(10-10) hexagonal Au3 Mg1 Pd3 surface in P63/m, no. 176, film thickness 12.8 Å by vdW-DF3-opt2 (remark: doubtful: it includes the strain energy of another functional's geometry) -> surface formation energy 1.5 J/m²
(110) tetragonal Cu2 Ni1 Zn3 surface in P4/mmm, no. 123, film thickness 7.5 Å by LDA -> surface formation energy 2.3 J/m²